{"formula": "perovskite BaZrO3 supercell of 8 formula units with 2 Ba replaced by Na and 1 O removed", "case": "lowest arrangement found, stress-free, space group Pmm2", "xc": "r2SCAN+rVV10", "remark": "not checked against measurements", "Na effective coordination number": 6.3, "maximum displacement d_max of Na from its ideal site [Å]": 0.52, "average Zr–ligand bond length [Å]": 2.084, "d_min of Zr bonds [Å]": 1.947, "Zr effective coordination number": 5.7, "maximum displacement d_max of Zr from its ideal site [Å]": 0.16}